Simulation summary

When InGaSc2N4 (space group R3m) (-3% biaxial strain in the (0001) plane) is calculated with GGA-PBE, the theoretical direct band gap is 1.251 eV. When Sr2PdAu3Ge4 (space group Ibam) (Ibam order with 50% unlike pairs) is calculated with optB88-vdW (remark: doubtful: it includes the strain energy of another functional's geometry), the total-energy difference E − E(ordered C222) is 0.316 meV/atom. When YOCl (space group P4/nmm) (on the lattice of CeOCl) is calculated with revTPSS, the theoretical band-gap energy is 4.87 eV. When Ta2NbCN2 (space group Pm) (+3% biaxial strain in the (100) plane, other dimensions held) is calculated with LDA, the density of states N(E) averaged over approximately EF ± 0.2 eV is 0.241 states/eV per atom.